Formula  Space group  Case  Functional  Remark  Result
GaAl7N8  Cm  H_N, ordered alloy, site 4b, coordination 3 Al + 1 Ga, mean host bond length 1.90 Å  r2SCAN meta-GGA  this charge state isn't settled  distance from the H atom to its nearest neighbour, Al (charge -2) 1.73 Å; displacement of the H atom from the lattice site (charge -2) 1.14 Å
bare Ru(0001)  -  band of the Ru-C stretch of CH bonded to two C and Ru (mixed with the Ru-N stretch of NH bonded to C and Ru; the lower in wavenumber of 2 such; one mode per cell) at the reacting site after the step aniline → NHPh* + H* (aniline dissociates at a bond to H), 1.0 nm² cell  r2SCAN+rVV10  not checked against measurements; the product may have lower forms  infrared intensity (per cell, field normal to the surface) 2.4 km/mol
dicobalt hexacarbonyl tert-butylacetylene adsorbed on amorphous Al2O3 with 7.2 OH per nm²  -  intact molecule, surface coverage 0.45 nm^-2  HSE06-D3//r2SCAN+rVV10  not checked against measurements; one small patch, and a learned potential made the glass; the surface is metastable, as it has a lower form  adsorption energy (negative if bound) -1.23 eV
methyl-terminated amorphous SiO2 with residual OH (2.8 Si-CH3 and 1.4 OH per nm²), a model of SiOCH  -  dicarbonyl(cyclopentadienyl)(ethyl)ruthenium adsorbed on a full inhibitor layer of (dimethylamino)trimethylsilane (bound by SiMe3(NMe2) + H* → SiC3H9* + C2H7N; 0.7 per nm²), 1.45 nm² surface unit cell  rev-vdW-DF2//r2SCAN+rVV10  not checked against measurements; one patch of a glass that a learned potential made; the slab may have a lower form  molecular adsorption energy (negative if bound) -0.57 eV